Simulation summary

When InB3O6 [Ibam] is calculated with DD-r²SCANH with spin-orbit coupling, the smallest vertical gap relative to the band gap E_g, both from DD-r2SCANH is 0.43 eV.
We ran DD-r²SCANH with spin-orbit coupling on Ba₃MgTaNbO₉ [P3m1] and found that its smallest vertical gap relative to the band gap E_g, both from DD-r2SCANH is 0.16 eV.
When Mg₂CdO₃ [P3̄m1] is calculated with DD-r²SCANH with spin-orbit coupling, the smallest vertical gap relative to the band gap E_g, both from DD-r2SCANH is 0.18 eV.
We ran DD-r²SCANH with spin-orbit coupling on rock salt strontia [Fm3̄m] and found that its smallest vertical gap relative to the band gap E_g, both from DD-r2SCANH is 0.08 eV.